First-principles data

formula & system & theory & remark & result \\
\hline
Ti substituted for W at the coincidence interface of tetragonal WSi$_{2}$(110) and the Si-terminated 3C-SiC(111) surface & one solute atom per 0.71 nm², matched at 4:9 surface cells, rotated by 0.2°, SiC strained by -1.7% and -2.5% & r²SCAN & this method missed its lab check; an idealized interface, with no sites tried inside the SiC & Rice-Wang change in cleavage work per impurity atom (negative when embrittling), impurity left on the WSi$_{2}$ side of the cleaved interface -0.26 eV; areal change in work of separation caused by the solute (negative if embrittling), solute on the WSi$_{2}$ fracture surface -0.06 J/m2 \\
magnesium at the coincidence-lattice interface of iridium (111) with the tantalum-terminated (0001) face of WC-type TaN & one solute atom per 1.02 nm², matched at 16:13 surface cells, rotated by 13.9°, TaN strained by 2.7% and 2.7% & r²SCAN & this method missed its lab check; an idealized interface, with no sites tried inside the TaN; the host has moments that may be an artifact; the conductor would break within itself first & change in ideal work of separation per segregant atom, Rice-Wang thermodynamic model, segregant on the Ir fracture surface (negative if embrittling) -0.73 eV; solute-induced change in work of separation, with the solute on the Ir side after fracture -0.11 J/m2 \\